Simulation summary

(110)-oriented zinc-blende mercury selenide surface, 11.1 Å film by RPBE → VBM depth below vacuum 5.19 eV [observed: HgSe (F-43m): ionisation energy = 5.8 eV (photoelectric threshold)]
Nb4C3 (niobium carbide) in R-3m, (11-20) slab, 4.7 Å film by GGA-PBEsol → surface energy 3.39 J m⁻²
Y-Pt-Zn compound Y2PtZn in P4/mmm, (110) slab, 7.5 Å film by GGA-PBE → vacuum work function 3.38 eV
In2Ga2SbAs3 in R3m by r²SCAN → calculated electronic gap between occupied and empty levels 0.000 eV
In3AlSb2As2 in Pmm2 by MACE-MPA-0 (machine-learned potential) → volume per atom 31.1 A^3/atom
indium bismuthide, (110) slab, about 10 Å thick, with N for the outermost Bi by GGA-PBE → average nearest-neighbor distance ⟨dNN⟩ 2.297 Å, vertical height h between the lowest and highest atoms 4.426 Å, minimum distance d_min from a substitution site to any atom in the rest of the slab 2.137 Å
theta-alumina by HSE06@PBE → calculated bandgap 6.29 eV [observed: band gap = 7.4 eV (θ)]
Ga6P5As in P3m1, neutral P vacancy (site 2 of 5), 36-atom cell by LDA (remark: doubtful) → total spin moment per cell 0.433 Bohr magnetons, largest local spin magnetic moment μ_spin 0.080 Bohr magnetons